Calculated properties

With LAK, we obtain for the (0001) facet of Bi2Mg3 (No. 167) (11.5 Å film) an ionization energy of 5.08 eV.